DFT results

r2SCAN predicts that MgIrGa5 (space group P4/mmm) has an average volume of magnesium atoms by Bader partitioning of 5.5 Å3, an average volume of iridium atoms by Bader partitioning of 23.6 Å3 and an average volume of gallium atoms by Bader partitioning of 17.8 Å3.
r2SCAN gives SrBiOsO6 (space group P-31c) a plasma energy ħω_p of 1.29 eV, an rms band velocity at the Fermi level of 1.44 ×10⁵ m/s, a ρ0 × λ of 47.8 ×10⁻¹⁶ Ω m², a minimum plasma frequency of 0.55 eV, an ωp,max of 1.53 eV and an electrical resistivity times electron mean free path (ρ·λ) for transport along the best axis of 34.9 ×10⁻¹⁶ Ω m².
r2SCAN predicts that cementite-type triiron boride has a logarithmic volume derivative of the magnetic moment of 0.77 and a modulus of hydrostatic compression of 207 GPa.
r2SCAN predicts that Nd2Tl (space group P6_3/mmc) has a compression modulus of 50 GPa.
r2SCAN+rVV10 predicts that CsLiAlSb2 (space group C2/m) has an Al–Sb nearest-neighbor distance of 2.67 Å, a Li–Sb nearest-neighbor distance of 2.77 Å and a distance between nearest cesium atoms of 3.81 Å.
r2SCAN gives Pd4Ag3Bi2 (space group P-3m1) an interband ε2 at 0.5 eV of 78, an interband ε2 at 0.75 eV of 40, an interband ε2 at 1 eV of 24, an interband ε2 at 1.25 eV of 16, an interband ε2 at 1.5 eV of 14 and an interband ε2 at 2 eV of 16.
r2SCAN shifted to the HSE06 gap gives Ba2NpZrO6 (space group C2/m) a threshold energy for direct absorption of 1 per micrometer of 4.02 eV, a calculated energy difference ΔE (absorption onset minus band gap) of 0.29 eV, a threshold energy for direct absorption of 10 per micrometer of 4.60 eV, a direct contribution to the absorption coefficient at 589 nm of 0.00 per μm and a photovoltaic efficiency limit of a 0.5 μm film from direct optical transitions of 0.1 %.
r2SCAN gives La2NiZrS5 (space group Cmc2_1) a stiffness matrix element C44 of 32.0 GPa, a stiffness matrix element C55 of 55.0 GPa and a stiffness matrix element C66 of 44.2 GPa.
r2SCAN gives Cu5AgAl2 (space group Pbam) a n(Cu 3d) per atom summed over filled states of 9.8, a centroid of the occupied Cu 3d PDOS (EF = 0) of -3.40 eV, a n(Ag 4d) per atom summed over filled states of 9.8, a centroid of the occupied Ag 4d PDOS (EF = 0) of -5.94 eV, a n(Al 3p) per atom summed over filled states of 2.7 and a centroid of the occupied Al 3p PDOS (EF = 0) of -4.01 eV.
r2SCAN gives Ni5GaB (space group P4/mmm) an atomic volume of 10.3 Å3/atom.
r2SCAN gives LaZrSn (space group I4/mmm) a logarithmic volume derivative of the magnetic moment of 0.75 and a modulus of hydrostatic compression of 65.7 GPa.
r2SCAN gives Hf2PdAl8 (space group P4/mmm) a n(Hf 5d) per atom summed over filled states of 3.5, a centroid of the occupied Hf 5d PDOS (EF = 0) of -2.95 eV, a n(Pd 4d) per atom summed over filled states of 9.3, a centroid of the occupied Pd 4d PDOS (EF = 0) of -5.26 eV, a n(Al 3p) per atom summed over filled states of 2.1 and a centroid of the occupied Al 3p PDOS (EF = 0) of -4.18 eV.
r2SCAN+rVV10 predicts that LaY2Te3 (space group P-3m1) has an energy width ΔE of the hyperbolic window of 0.00 eV and an interband ε2 averaged over 800–2500 nm of 3.2.
r2SCAN predicts that LaMg2InGa (space group I4mm) has a n(In 5p) per atom summed over filled states of 2.9, a centroid of the occupied In 5p PDOS (EF = 0) of -1.97 eV, a n(Ga 4s) per atom summed over filled states of 1.3, a centroid of the occupied Ga 4s PDOS (EF = 0) of -6.41 eV, a n(Ga 4p) per atom summed over filled states of 3.0 and a centroid of the occupied Ga 4p PDOS (EF = 0) of -1.93 eV.
r2SCAN+rVV10 predicts that SrSbSe2F (space group P4/nmm) has a Re(ε) at 633 nm of -0.50 and an imaginary relative permittivity (2nk) at 633 nm of 11.
r2SCAN+U predicts that ZnMnCr2O6 (space group R3) has a DOS effective mass md* of the conduction band of 5.1 m_0, an effective density of states for electrons at T = 300 K of 2.9e+20 cm⁻³, a gap to the next-higher conduction band in the same spin channel of 0.27 eV, an energy separation to the opposite-spin conduction band minimum of 0.89 eV, a hole effective mass mh* of 8.9 m_0 and a m*_DOS,h of 16 m_0.
r2SCAN predicts that SrCaPd4Sn2 (space group P-6m2) has a compression modulus of 51 GPa.
r2SCAN gives Fe2Co7Ni (space group C2/m) a g(EF) of 0.84 per eV per atom.
r2SCAN+rVV10 gives KMgAs (space group P4/nmm) a compression modulus of 32 GPa.
HSE06 predicts that Na3Pm2TmSe6 (space group C2/m) (remark: 4f levels left out) has a calculated min. direct gap of 3.01 eV.
r2SCAN+rVV10 predicts that LuI3 (space group R-3) has a mean net atomic charge of Lu from Bader analysis of 1.92 e and a mean net atomic charge of I from Bader analysis of -0.64 e.
r2SCAN gives CaCF (space group C2/m) a hole effective mass at 5° from the a axis of 8.8 m_0 and a hole mass along the b-axis of 10 m_0.
r2SCAN gives RhCu5Zn2 (space group Pbam) an interband ε2 at 0.5 eV of 123, an interband ε2 at 0.75 eV of 74, an interband ε2 at 1 eV of 39, an interband ε2 at 1.25 eV of 24, an interband ε2 at 1.5 eV of 21 and an interband ε2 at 2 eV of 22.
r2SCAN gives Mg4Cu2In3 (space group C2/m) a g(EF) of 0.30 per eV per atom.